Calculated properties

Within HSE06, rock-salt PbSe [Fm-3m] (-1% biaxial strain in the (110) plane) is found to have a theoretical band-gap energy of 0.57 eV. Experiment gives unstrained PbSe (Fm-3m) a band gap of 0.27 eV (approximate).
Within PBEsol, orthorhombic ordered Ta0.5Nb0.5Pd2 [Pmmm, orthorhombic] is found to have a theoretical band-gap energy of 0.00 eV.
tetragonal Ir10CoNi [I4/mmm, tetragonal] was studied in PBEsol, where its theoretical band-gap energy equals 0.00 eV.
Within HSE06, half-Heusler MgNiSb [F-43m] is found to have a theoretical band-gap energy of 0.00 eV.
Within PBEsol, rhombohedral PdAgN2 [R-3m, rhombohedral] is found to have a theoretical band-gap energy of 0.00 eV.
Within LDA, orthorhombic HfPbGe2O8 [Cmm2, orthorhombic] is found to have a theoretical band-gap energy of 0.86 eV.
Within PBEsol+D3, rhombohedral AuGeAs [R3m, rhombohedral] (remark: doubtful: the gap is so narrow that the bands may be crossed or inverted) is found to have a theoretical band-gap energy of 0.12 eV.
rhombohedral CdSnSeTe [R3m, rhombohedral] was studied in r2SCAN, where its theoretical band-gap energy equals 0.51 eV.
CsMgAgTe2 [I-4m2] was studied in HSE06, where its theoretical band-gap energy equals 2.48 eV.
Within r2SCAN, tetragonal LaInO [P4/nmm, tetragonal] is found to have a theoretical band-gap energy of 0.00 eV.
Within r2SCAN+rVV10, HfZrTiS6 [Cm] (-2.4% uniaxial strain along [010]) is found to have a theoretical band-gap energy of 0.57 eV.
orthorhombic HfTi2Ru3Fe3Ge3 [Imm2, orthorhombic] was studied in HSE06, where its theoretical band-gap energy equals 1.38 eV.